DFT results

Formula  Symmetry  System  Functional  Result
monoclinic AlGa3N2P2  Cm, no. 8  under uniaxial strain of -1.6% in the [010] direction  PET-OMat-S (machine-learned potential)  strain energy per atom 2.307 meV atom⁻¹; uniaxial stress σ (positive in tension) -2.860 GPa
trigonal ZnMg2O3  P-3m1, no. 164  biaxially strained by +2% in the (0001) plane, cell otherwise fixed  PBE0@PBE  calculated Eg 4.6 eV
orthorhombic Ga2InAs3  C222, no. 21  -  PBE  mean atomic volume 26 Å³ per atom
Sn4CuAu3  P-3m1  +2% biaxial strain in the (0001) plane  PBE  mean atomic volume 23 Å³ per atom